1. PaSe2S [P21/m]: r2SCAN+rVV10 mean Bader charge (Pa) 2.19 e, mean Bader charge (Se) -0.55 e, mean Bader charge (S) -1.09 e
2. SrHoInBr6 [P-31c, trigonal]: r2SCAN+rVV10 electron effective mass 1.20 electron masses
3. Co3Fe4(PO4)6 [P-1]: r2SCAN+U largest spin moment within a sphere 3.97 μB
4. BiZnCrO5 [P21/c, monoclinic]: r2SCAN+U electrons per atom (filled shells, Bi 6s) 1.7, band centre from the valence band top (filled shells, Bi 6s) -9.28 eV, electrons per atom (filled shells, Bi 6p) 1.3, band centre from the valence band top (filled shells, Bi 6p) -4.63 eV, electrons per atom (filled shells, Zn 3d) 9.9, band centre from the valence band top (filled shells, Zn 3d) -5.58 eV
5. Tl2PtTe3O12 [R-3m]: r2SCAN meta-GGA electron density of states mass 4.2 m_e, effective density of conduction states at 300 K 2.2e+20 per cm³, distance to the next conduction band 0.70 eV, hole mass 2.7 m_e, hole density of states mass 5.8 m_e, effective density of valence states at 300 K 3.5e+20 per cm³
6. KTl3(SeO3)2 [C2/m, monoclinic]: r2SCAN meta-GGA electrons per atom (filled shells, Se 4p) 2.2, band centre from the valence band top (filled shells, Se 4p) -4.96 eV, electrons per atom (filled shells, O 2p) 4.9, band centre from the valence band top (filled shells, O 2p) -2.69 eV
7. K5AuO2At2 [Pbam]: r2SCAN+rVV10 volume 28.0 Å³ per atom
8. Ag2PdAuCl8 [P-1]: r2SCAN+rVV10 site moments (Ag) 0.17 μB, site moments (Pd) 0.14 μB
9. polar orthorhombic hafnium(IV) oxide [Pca21, orthorhombic]: r2SCAN shifted to the HSE06 gap refractive index at 589 nm (along a) 2.10, refractive index at 589 nm (along b) 2.16, refractive index at 589 nm (along c) 2.11; vs observed: HfO2 (phase not stated): refractive index 1.95 (infrared)
10. FeCo3 [P4/nmm]: r2SCAN meta-GGA magnetisation 2.22 T, spin polarisation at Fermi level -63 %
11. Sc4InSbO [Cmcm, orthorhombic]: r2SCAN meta-GGA nearest neighbours (Sc–O) 2.15 Å, nearest neighbours (Sc–In) 2.96 Å, nearest neighbours (Sc–Sb) 2.98 Å
12. Ho5Au2Bi [I4/mcm, tetragonal]: r2SCAN meta-GGA states at the Fermi level 0.78 per eV per atom